Crystal & Space group & expt. & Theory & Result \\
\hline
tantalum niobium nitride Ta$_2$NbN$_3$ & P3 & - & PET-MAD-S 1.6 (machine-learned potential) & elastic constant C44 185.1 GPa; Poisson's ratio (Hill average) 0.238 \\
Ca2Ir3O8 & R-3m & - & SevenNet-0 (machine-learned potential) & elastic constant C44 20.49 GPa \\
Cu2InAlO4 & R-3m & - & SevenNet-0 (machine-learned potential) & elastic constant C44 17.03 GPa; Poisson's ratio (Hill average) 0.376; longitudinal speed of sound in a polycrystal 5.759 km/s; transverse speed of sound in a polycrystal 2.567 km/s; elastic Debye temperature 375.1 K \\
Cd$_4$Mg$_2$SSe$_5$ & P3m1 & - & PET-OMAD-S (machine-learned potential) & elastic constant C44 11.96 GPa; highest zone-centre vibration of the computed cell 297.2 cm⁻¹ \\
NiZnInSb & P3m1 & - & SevenNet-0 (machine-learned potential) & elastic constant C44 13.53 GPa; Poisson's ratio (Hill average) 0.408; longitudinal speed of sound in a polycrystal 3.346 km/s; transverse speed of sound in a polycrystal 1.317 km/s; elastic Debye temperature 164.7 K \\
scandium zirconium titanium oxide Sc$_4$ZrTi$_2$O$_{12}$ & R$\bar{3}$ & - & rigid-ion Morse (force field) & elastic constant C44 128.1 GPa; highest zone-centre vibration of the computed cell 830.1 cm⁻¹; energy of mixing from Sc4Ti3O12 and Sc4Zr3O12 in the R-3 structure -7.772 meV/atom \\
gallium aluminum nitride Ga$_4$AlN$_5$ & I$\bar{4}$ & - & PET-MAD-S 1.6 (machine-learned potential) & elastic constant C44 166.7 GPa; Poisson's ratio (Hill average) 0.251; Vickers hardness (empirical estimate) 17.41 GPa; longitudinal speed of sound in a polycrystal 7.883 km/s; transverse speed of sound in a polycrystal 4.545 km/s; elastic Debye temperature 671.9 K \\
intermetallic Y$_2$PtPdBi$_2$ & R3m & - & PET-MAD-S 1.6 (machine-learned potential) & elastic constant C44 35.22 GPa; Poisson's ratio (Hill average) 0.320; longitudinal speed of sound in a polycrystal 3.759 km/s; transverse speed of sound in a polycrystal 1.933 km/s; elastic Debye temperature 220.7 K \\
GeMg$_2$O$_{12}$Sn$_3$Zn$_2$ & R3 & - & rigid-ion Morse (force field) & elastic constant C44 47.40 GPa; highest zone-centre vibration of the computed cell 783.7 cm⁻¹; energy of mixing from MgZnSn2O6 and MgZnGe2O6 in the R3 structure 12.83 meV/atom; Poisson's ratio (Hill average) 0.312; longitudinal speed of sound in a polycrystal 6.395 km/s; transverse speed of sound in a polycrystal 3.339 km/s \\
GeHf$_2$O$_8$Si & I$\bar{4}$ & - & MACE-MPA-0 (machine-learned potential) & elastic constant C44 76.57 GPa; highest zone-centre vibration of the computed cell 805.2 cm⁻¹; Poisson's ratio (Hill average) 0.311; longitudinal speed of sound in a polycrystal 6.670 km/s; transverse speed of sound in a polycrystal 3.494 km/s; elastic Debye temperature 535.5 K \\
titanium aluminum gallium oxide TiAl$_2$GaO$_6$ & R3 & - & MACE-MPA-0 (machine-learned potential) & elastic constant C44 83.17 GPa; highest zone-centre vibration of the computed cell 645.6 cm⁻¹; energy of mixing from TiAl3O6 and TiGa3O6 in the R3 structure 10.12 meV/atom \\
scandium zinc aluminum oxide ScZnAlO$_4$ & R3m & - & rigid-ion Morse (force field) & elastic constant C44 78.00 GPa; Poisson's ratio (Hill average) 0.340; longitudinal speed of sound in a polycrystal 8.143 km/s; transverse speed of sound in a polycrystal 4.009 km/s; elastic Debye temperature 609.0 K \\
HgIn2Te4 & I-42m & C44 21.4 GPa (defect stannite, single crystal, 77 K or room temperature, ultrasonic pulse superposition) & WC & elastic constant C44 20.06 GPa; Poisson's ratio (Hill average) 0.297; longitudinal speed of sound in a polycrystal 2.867 km/s; transverse speed of sound in a polycrystal 1.541 km/s; elastic Debye temperature 157.5 K \\
hafnium titanium nitride HfTi$_2$N$_3$ & P$\bar{3}$m1 & - & PET-MAD-S 1.6 (machine-learned potential) & elastic constant C44 185.9 GPa; Poisson's ratio (Hill average) 0.250 \\
strontium tin bismuth phosphide Sr$_2$SnBiP$_2$ & P4mm & - & MACE-MPA-0 (machine-learned potential) & elastic constant C44 2.30 GPa \\
intermetallic CoAl$_2$ & P$\bar{3}$m1 & - & PET-OMat-S (machine-learned potential) & elastic constant C44 47.53 GPa \\